First-principles data

We ran PBE on β-Nb2N and found that its density of states within about 0.4 eV of the Fermi level is 0.417 states/eV per atom.
We ran LDA on tetrataenite (FeNi) and found that its density of states within about 0.4 eV of the Fermi level is 0.972 states/eV per atom, its spin polarisation near the Fermi level is -14.76 % and its largest spin moment on one atom is 2.405 μB. In the lab, Fe0.5Ni0.5 (alloy, Fm-3m) shows an ordered moment of 2.54 μB (single crystal, for Fe, 300 K, disordered, neutron scattering).
When Ag substituting for Co in CoNi2S4 (I41/amd) (1 in 4) is calculated with PBE, the density of states within about 0.4 eV of the Fermi level is 0.571 states/eV per atom.
When a neutral vacancy on the titanium sublattice (VTi) in TiGa3 (Pm-3m) (32-site supercell) is calculated with rVV10, the density of states within about 0.4 eV of the Fermi level is 0.458 states/eV per atom.
When a neutral vacancy on the silicon sublattice (VSi) in Pt3Pd3GeSi2 (P31m) (27-site supercell) is calculated with optB88-vdW, the density of states within about 0.4 eV of the Fermi level is 0.356 states/eV per atom.
We ran vdW-DF-cx on a hafnium atom occupying a strontium lattice site (HfSr) in SrCa5 (C2/m) (1 out of 6) and found that its density of states within about 0.4 eV of the Fermi level is 1.205 states/eV per atom.
When neutral carbon in an interstitial position (C_i) in ordered Hf0.75Ti0.25N (I4/mmm) (32-site supercell) is calculated with PBE, the density of states within about 0.4 eV of the Fermi level is 0.328 states/eV per atom.
We ran WC on a two-dimensional crystal of HfSeTe and found that its density of states within about 0.4 eV of the Fermi level is 0.218 states/eV per atom.
We ran r2SCAN on HfZrCN (R3m) and found that its density of states within about 0.4 eV of the Fermi level is 0.219 states/eV per atom.
We ran r2SCAN on neutral gold on the magnesium site (AuMg) in B2 MgAu (Pm-3m) (32-site supercell) and found that its density of states within about 0.4 eV of the Fermi level is 0.284 states/eV per atom.
When SrCuP (P6_3/mmc) is calculated with PBEsol, the density of states within about 0.4 eV of the Fermi level is 0.146 states/eV per atom.
When a tin atom occupying an antimony lattice site (SnSb) in NiAs-type NiSb (1 out of 16) is calculated with vdW-DF-cx, the density of states within about 0.4 eV of the Fermi level is 0.523 states/eV per atom.
When GeSc2Se2Te2 (R3m) is calculated with r2SCAN+SOC, the density of states within about 0.4 eV of the Fermi level is 0.201 states/eV per atom.
We ran PBE on a hafnium atom occupying a zirconium lattice site (HfZr) (next to 6 C) in Zr2CN (P4/mmm) (16.7% Hf substitution) and found that its density of states within about 0.4 eV of the Fermi level is 0.256 states/eV per atom.
When a lead atom occupying a tin lattice site (PbSn) (site 2 of 5) in NaSn2 (C2/m) (1 out of 16) is calculated with LDA (remark: doubtful), the density of states within about 0.4 eV of the Fermi level is 0.194 states/eV per atom.
We ran AM05 on neutral titanium on the ruthenium site (TiRu) in Heusler TiRu2Al (Fm-3m) (32-site supercell) (remark: doubtful) and found that its density of states within about 0.4 eV of the Fermi level is 0.610 states/eV per atom.
We ran r2SCAN on C substituting for N (next to 3 Hf and 3 Zr) in HfZrN2 (C2/m) (6.25% C) and found that its density of states within about 0.4 eV of the Fermi level is 0.298 states/eV per atom.
When a neutral vacancy on the silicon sublattice (VSi) (site 3 of 6) in Si2CGe (P3m1) (36-site supercell) is calculated with PBEsol, the density of states within about 0.4 eV of the Fermi level is 0.206 states/eV per atom.
When a magnesium atom occupying a bismuth lattice site (MgBi) in BiRuO3 (R3c) (1 out of 6) is calculated with AM05, the density of states within about 0.4 eV of the Fermi level is 0.682 states/eV per atom.
We ran r2SCAN on Fe substituting for Mn (site 1 of 3) in Mn6CuAlC2 (P4/mmm) (1 in 24) and found that its density of states within about 0.4 eV of the Fermi level is 0.582 states/eV per atom, its spin polarisation near the Fermi level is -24.14 %, its net spin moment of the cell is 60.08 μB and its largest spin moment on one atom is 2.703 μB.
We ran r2SCAN on a neutral vacancy on the silicon sublattice (VSi) in C54 TiSi2 (Fddd) (36-site supercell) and found that its density of states within about 0.4 eV of the Fermi level is 0.414 states/eV per atom.
When a fluorine atom occupying a hydrogen lattice site (FH) in BaGa2H2 (P-3m1) (1 out of 12) is calculated with r2SCAN, the density of states within about 0.4 eV of the Fermi level is 0.062 states/eV per atom.
We ran optB88-vdW on Ti2NbAl9 (C2/m) and found that its density of states within about 0.4 eV of the Fermi level is 0.365 states/eV per atom.
We ran PBEsol on a neutral vacancy on the bromine sublattice (VBr) (4-fold site) in Sc2PBr3 (P4/mmm) (24-site supercell) (remark: doubtful) and found that its density of states within about 0.4 eV of the Fermi level is 0.469 states/eV per atom.